DFT results

compound	space group	functional	theoretical Eg [eV]
CoVS3	P2_1/m	hybrid DFT (HSE06)	1.19
NaClO4	Pnma	hybrid DFT (HSE06)	7.69
LiBaHf2F11	I4/m	hybrid DFT (HSE06)	9.06
CsSb4O6Cl	P6/mmm	hybrid DFT (HSE06)	3.93
Cs2AgNpI6	P-3m1	hybrid DFT (HSE06)	3.15
K2NpTaO6	Fm-3m	hybrid DFT (HSE06)	2.67
CaY2Ge2	P4/mbm	hybrid DFT (HSE06)	0.00
BaAlIO6	P312	DFT (r2SCAN)	3.60
RbCoNpN3	P-1	DFT (r2SCAN)	0.10
Mg6NiPd5	Cmmm	DFT (r2SCAN)	0.00
TiSiSe	P4/nmm	hybrid DFT (HSE06)	0.00
NaCrVCl6	P-31c	hybrid DFT (HSE06)	1.97